Calculated properties

compound	space group	case	method	result
TiWAu	P-3m1	-	r²SCAN	density of states within about 0.2 eV of the Fermi level 0.810 states/eV per atom; Drude plasma energy (mean over directions) 3.731 eV; Drude plasma energy (in the basal plane) 3.221 eV; Drude plasma energy (along c) 4.583 eV; resistivity times mean free path, ρλ (mean over directions) 12.66 10⁻¹⁶ Ω m²; resistivity times mean free path, ρλ (in the basal plane) 15.13 10⁻¹⁶ Ω m²
Mg₂YPt₂	I4/mmm	-	AM05	density of states within about 0.2 eV of the Fermi level 0.494 states/eV per atom
3R-NbS2	R3m	-1% biaxial strain in the (0001) plane	LDA (VWN)	density of states within about 0.2 eV of the Fermi level 0.902 states/eV per atom; mean Fermi velocity 2.360 10⁵ m/s
MgCuGa	I4mm	fixed MgPdGa cell	SCAN	density of states within about 0.2 eV of the Fermi level 0.329 states/eV per atom; mean Fermi velocity 9.555 10⁵ m/s